{"compound": "additional O atom in a-Ta₃₆Si₁₄N₅₀", "system": "averaged over supercells, half-occupancy condition for the most stable site with an ideal triplet O₂ gas", "method": "DFT (r2SCAN)", "remark": "not checked against measurements; a most stable site has a host atom moved to another place, and a lower one may have been missed; a cell of the glass isn't fully settled; a learned potential made the glass", "log₁₀(P_gas/1 bar) at T = 25 °C": -138.2, "log₁₀(P_gas/1 bar) at T = 100 °C": -108.5, "log₁₀(P_gas/1 bar) at T = 400 °C": -56.0}
{"compound": "β-Si₃N₄(0001) functionalized with OH at 6.0/nm² and NH at 6.0/nm²", "system": "band of the O-H stretch of hydrogen-bonded OH bonded to Si (the lower in wavenumber of 2 such; one mode per cell) at the reacting site after the step O-H* + Hf(NMe2)4 → O-Hf(NMe2)3* + HNMe2, 1.5 nm² surface cell", "method": "DFT (PBEsol)", "remark": "the product may have lower forms", "mean bond distance of the stretching bonds [Å]": 1.004}
{"compound": "amorphous W₅₀Si₂₀N₃₀ with one W atom replaced by Pt", "system": "avg. over sites", "method": "DFT (r2SCAN)", "remark": "a learned potential made the glass", "QTAIM charge of Pt [e]": -0.65, "Bader volume of Pt [Å^3]": 18.9, "magnetic moment of the platinum atom, m(Pt) [μ_B]": 0, "nearest-neighbor distance of Pt [Å]": 2.09}
{"compound": "an N dangling bond (backed by three Ga) with added H near the interface of Si3N4 on GaN(1-100)", "system": "1.1 Å into the GaN from interface 2", "method": "hybrid DFT (HSE06)", "remark": "one site in one model", "net magnetic moment (spin only) in charge state 0 [μ_B]": 0.00}
{"compound": "the reaction MoO2(acac)2* → MoO2(CH3C(O)CHC(CH2)O)(acac)* + H* on Mo(321) precovered with 5.4 Al per nm²", "system": "1.67 nm² cell, acac: acetylacetonate", "method": "RPBE//rev-vdW-DF2", "activation energy from the adsorbed reactant [eV]": 0.20, "transition-state energy relative to the gas-phase reactant [eV]": -2.54}
{"compound": "2H-MoTe₂", "system": "potassium substituting for molybdenum", "method": "r²SCAN+rVV10", "remark": "this charge state isn't settled", "potassium Bader net charge at a total defect charge of -3 [e]": 0.61}
{"compound": "Al(111) clean surface", "system": "reaction NH2* → NH* + H* (ligand's decomposition on a metal; following NH3 → NH2* + H), 1.10 nm² supercell", "method": "r²SCAN+rVV10", "TS bond length of the N–H bond that is cleaved [Å]": 1.38, "lower limit of the transition-state imaginary frequency [cm-1]": 1462}
{"compound": "the first transition state in the aqueous cleavage of the Si-N bond of Si(OH)F2-NHSiH3 (a cluster model of silicon nitride) by HF with HCl", "system": "3 further explicit waters, etchant at 1 mol/L, its parts already together, associative path; at this point: Si-F forms and H transfer", "method": "ωB97M-V/SMD//B3LYP-D4", "Wiberg bond index of the Si–N bond to the leaving group": 0.60, "IAO charge on the central Si atom [e]": 2.01, "charge of the departing N atom in the intrinsic atomic orbital basis [e]": -0.99, "Wiberg index for the partially formed Si-F bond": 0.18}
{"compound": "wurtzite AlN with Zn on 16.7% of the cation sites and Ti on 16.7% of the cation sites", "system": "(0001) film at -2% biaxial strain, one quasi-random Al32Zn8Ti8N48 cell, lowest unconstrained path found for polarization reversal in 48 formula units", "method": "r²SCAN+rVV10", "VTS per cation [Å^3]": 21.70, "axial ratio c/a at the transition state": 1.682, "calculated band gap Eg (at the transition state) [eV]": 1.53}
{"compound": "the aqueous cleavage of the Si-N bond of Si(OH)3-NHSi(OH)3 (a cluster model of silicon nitride) by OH⁻ with N(CH3)4⁺", "system": "3 further explicit waters, etchant at 1 mol/L, its parts already together, associative path", "method": "LC-ωPBE-D3(BJ)/SMD//B3LYP-D4", "remark": "this method missed its lab check; ωB97M-V's Si-N barriers are far below those from measured etch rates", "Gibbs free energy barrier at 25 °C (largest rise from the reactants or any preceding minimum) [kJ mol⁻¹]": 53.4, "lg(k/s⁻¹) per bond from Eyring theory at 25 °C and c(preassociated etchant) = 1 mol/L": 3.4}
{"compound": "freestanding Hf₀.₅Zr₀.₅O₂ membrane with (110) faces and 6 cation layers, derived from the tetragonal P42/nmc polymorph", "system": "Miller indices referred to a 3.6 × 3.6 × 5.2 Å cell, alternating Hf and Zr planes, 2 O adsorbed as peroxide per 26 Å² cell on each surface", "method": "one-shot HSE06 on r²SCAN+rVV10 orbitals and geometries", "remark": "not checked against measurements; it may have no barrier to the lower form; only metastable; the k-mesh can miss a band edge", "electron affinity from the bulk CBM, averaged over both surfaces [eV]": 3.15}
{"compound": "α-cristobalite SiO₂(101) surface with 4.9 single silanol groups per nm²", "system": "surface O atom (bonded to H and Si, and to In of the adsorbate; donating an H bond to O; 0.1 Å below the adsorbate-free surface's top heavy atom) beside intact adsorbed InBr3, surface coverage 0.61 nm⁻²", "method": "HSE06 ΔSCF on r²SCAN+rVV10 geometries", "remark": "its lab check passed, but had no case like this", "EB(O 1s) (adsorbate-free surface E_vac = 0, calibrated to one experimental line) [eV]": 539.29, "binding energy offset of the oxygen 1s photoemission peak from the substrate's own peak [eV]": 1.34}